Computed values

Calculations on N substituting for B in ThRh2B2C (I4/mmm) (1 in 10) with r²SCAN+rVV10 (remark: doubtful: it includes the strain energy of another functional's geometry) yield a substitution energy of 2.5 eV.

With PET-MAD-S 1.6 (machine-learned potential), we obtain for a fluorine dopant on a nitrogen site (F(N)) (site 4 of 4) in VW4CN4 (P3m1) (1 in 16) a substitution energy of 1.1 eV.

With r²SCAN+rVV10, we obtain for an indium dopant on a manganese site (InMn) in K2MnCl4Br2 (I4/mmm) (1 in 4) a substitution energy of 1.0 eV.

Calculations on an arsenic dopant on a selenium site (AsSe) (next to 1 Ta and 2 W) in a sheet of TaWS2Se2 (1 in 12) with PBEsol yield a substitution energy of 1.6 eV.

With PET-MAD-S 1.6 (machine-learned potential), we obtain for a molybdenum dopant on a vanadium site (Mo(V)) (13-fold site) in V2P (Pnma) (1 in 16) a substitution energy of 0.6 eV.

With HSE06, we obtain for Ba substituting for La in La2Au3GaAl4 (C222) (1 in 6) (remark: doubtful: it includes the strain energy of another functional's geometry) a substitution energy of 1.4 eV.

Calculations on a calcium dopant on an yttrium site (CaY) in Y2IrNi (Fm-3m) (1 in 16) with PBEsol yield a substitution energy of 0.9 eV.

With SCAN+rVV10, we obtain for In substituting for Pb in Pb2TiNbO6 (Fm-3m) (1 in 8) (remark: doubtful: it includes the strain energy of another functional's geometry) a substitution energy of -0.3 eV.